DFT results

Compound; Space group; Case; Theory; Remark; log10 of the vacancy concentration per host atom required to trap 50% of the N at 100 °C; log10 of the vacancy concentration per host atom required to trap 50% of the N at 400 °C; log10 of the vacancy concentration per host atom required to trap 50% of the N at 800 °C
tantalum hemicarbide (Ta2C); P-3m1, No. 164; one N atom captured by the C monovacancy; RPBE on rescaled r2SCAN geometries; not checked against measurements; -40.7; -22.8; -14.5
dimolybdenum carbide (Mo2C); Pbcn, No. 60; one N atom captured by the Mo monovacancy; r²SCAN; "not checked against measurements; the lowest interstitial has a host atom off its site, which may take a high barrier to reach; in the undisturbed crystal it would dissolve less, bind to vacancies more strongly and perhaps move faster"; -13.7; -7.6; -4.8
trimolybdenum silicide (Mo3Si); Pm-3n, No. 223; one N atom captured by the Mo monovacancy; RPBE on rescaled r2SCAN geometries; not checked against measurements; -22.8; -12.9; -8.3